Sc2Bi3SbTe9 (Cm) by r2SCAN+D3(BJ) => formation energy -0.6 eV/atom
Sn2PtSe6 (C2/m) by r2SCAN+D3(BJ) => volume 25 Å³/atom
BaMgPb (P4/nmm) by DFT-PBEsol => elastic constant C33 48.15 GPa, elastic constant C44 15.89 GPa, Poisson's ratio (Hill average) 0.238, longitudinal speed of sound in a polycrystal 3.046 km/s, transverse speed of sound in a polycrystal 1.786 km/s, elastic Debye temperature 183.8 K
A15 Nb3Al, Pb_Nb defect, sublattice concentration 1/24 by DFT-HSE06 => density of states within about 0.4 eV of the Fermi level 0.736 states/eV per atom